crystal & case & theory & remark & average initial-state O 1s core-level binding energy shift relative to the same atoms in the defect-free structure [eV] \\
\hline
amorphous InGaZnO₄ generated with a cooling rate of 3 K/ps & 14 O atoms (those within 4 Å of the defect) at an O vacancy (charge 0; the missing O was bonded to 3 In; nearest metals In at 1.7 Å, In at 2.1 Å, In at 2.4 Å, Ga at 2.9 Å and Ga at 3.5 Å) & r2SCAN & not checked against measurements; a learned potential made the glass & 0.12 \\